{"compound": "Ta₁₈W₁₂TlIn₅", "space_group": "Pmm2", "method": "r²SCAN", "V/N [Å^3/atom]": 19}
{"compound": "TlRhS2", "space_group": "R-3m", "method": "HSE", "theoretical smallest direct band-gap energy Eg,dir [eV]": 1.07, "theoretical electronic band gap Eg with SOC included [eV]": 0.00}
{"compound": "C40 NbGe₂", "method": "r²SCAN", "shear modulus G [GPa]": 117, "modulus of elasticity [GPa]": 280}
{"compound": "GdSc3S6", "space_group": "P63/m", "method": "r²SCAN", "V/N [Å^3/atom]": 23}
{"compound": "Yb₄SiTe₂(1 0 1)", "space_group": "I4̄2d", "method": "r²SCAN", "remark": "may be polar", "surface energy per unit area [J m⁻²]": 0.7}
{"compound": "CdInPSe", "space_group": "R3m", "method": "r²SCAN", "r2SCAN-calculated ε_inf": 8.17}
{"compound": "Co₃Ni₂Pt", "space_group": "C2", "method": "r²SCAN", "formation energy [eV atom⁻¹]": 0.0}
{"compound": "SrMgGe", "space_group": "Pnma", "method": "r²SCAN", "net magnetization [Bohr magnetons per atom]": 0.0}